Computed values

According to r2SCAN, lanthanum magnesium sulfide (La<sub>6</sub>Mg<sub>23</sub>S) [#225] has an electric field gradient (EFG) V<sub>zz</sub> at lanthanum nuclei of 3.10 ×10²¹ V/m², a La-site field-gradient asymmetry parameter of 0.00, a magnitude of the La quadrupole coupling constant of 15.4 MHz, a position of the highest-frequency peak in the lanthanum NQR spectrum of 3.30 MHz and an electric field gradient (EFG) V<sub>zz</sub> at sulfur nuclei of 0.00 ×10²¹ V/m².
At the r2SCAN level, Ti<sub>4</sub>PdIn<sub>5</sub> intermetallic [#123] shows an electric field gradient (EFG) V<sub>zz</sub> at palladium nuclei of 5.67 ×10²¹ V/m², a Pd-site field-gradient asymmetry parameter of 0.00, a magnitude of the Pd quadrupole coupling constant of 90.6 MHz and a position of the highest-frequency peak in the palladium NQR spectrum of 27.2 MHz.
At the r2SCAN+rVV10 level, Pb5Bi2Po2S6 [P-3m1] shows an electric field gradient (EFG) V<sub>zz</sub> at bismuth nuclei of 0.86 ×10²¹ V/m², a Bi-site field-gradient asymmetry parameter of 0.00, a magnitude of the Bi quadrupole coupling constant of 8.80 MHz, a position of the highest-frequency peak in the bismuth NQR spectrum of 1.47 MHz, an electric field gradient (EFG) V<sub>zz</sub> at polonium nuclei of 15.4 ×10²¹ V/m² and a Po-site field-gradient asymmetry parameter of 0.00.
At the r2SCAN level, HfRhPt intermetallic [#194] shows an electric field gradient (EFG) V<sub>zz</sub> at hafnium nuclei of 12.3 ×10²¹ V/m², a Hf-site field-gradient asymmetry parameter of 0.00, a magnitude of the Hf quadrupole coupling constant of 1000 MHz, a position of the highest-frequency peak in the hafnium NQR spectrum of 214 MHz, an electric field gradient (EFG) V<sub>zz</sub> at rhodium nuclei of 9.41 ×10²¹ V/m² and a Rh-site field-gradient asymmetry parameter of 0.00.
According to r2SCAN+rVV10, strontium yttrium sulfide (SrY<sub>2</sub>S<sub>4</sub>) [#63] has an electric field gradient (EFG) V<sub>zz</sub> at strontium nuclei of 5.64 ×10²¹ V/m², a Sr-site field-gradient asymmetry parameter of 0.29, a magnitude of the Sr quadrupole coupling constant of 41.6 MHz, a position of the highest-frequency peak in the strontium NQR spectrum of 6.88 MHz, an electric field gradient (EFG) V<sub>zz</sub> at yttrium nuclei of -4.47 ×10²¹ V/m² and an Y-site field-gradient asymmetry parameter of 0.35.
At the r2SCAN level, Cs2K3TlF6 [C2/m] shows an electric field gradient (EFG) V<sub>zz</sub> at cesium nuclei of -5.85 ×10²¹ V/m², a Cs-site field-gradient asymmetry parameter of 0.49, a magnitude of the Cs quadrupole coupling constant of 0.485 MHz, a position of the highest-frequency peak in the cesium NQR spectrum of 0.101 MHz, an electric field gradient (EFG) V<sub>zz</sub> at thallium nuclei of -3.93 ×10²¹ V/m² and a Tl-site field-gradient asymmetry parameter of 0.70.
At the r2SCAN level, rubidium sodium magnesium fluoride (Rb<sub>3</sub>Na<sub>2</sub>MgF<sub>9</sub>) [#164] shows an electric field gradient (EFG) V<sub>zz</sub> at sodium nuclei of -0.27 ×10²¹ V/m², a Na-site field-gradient asymmetry parameter of 0.00, a magnitude of the Na quadrupole coupling constant of 0.671 MHz, a position of the highest-frequency peak in the sodium NQR spectrum of 0.336 MHz, an electric field gradient (EFG) V<sub>zz</sub> at magnesium nuclei of -0.13 ×10²¹ V/m² and a Mg-site field-gradient asymmetry parameter of 0.00.
According to r2SCAN, Sr5Al2Bi [I4/mcm] has an electric field gradient (EFG) V<sub>zz</sub> at aluminum nuclei of 1.65 ×10²¹ V/m², an Al-site field-gradient asymmetry parameter of 0.81, a magnitude of the Al quadrupole coupling constant of 5.86 MHz, a position of the highest-frequency peak in the aluminum NQR spectrum of 1.60 MHz, an electric field gradient (EFG) V<sub>zz</sub> at bismuth nuclei of 5.02 ×10²¹ V/m² and a Bi-site field-gradient asymmetry parameter of 0.00.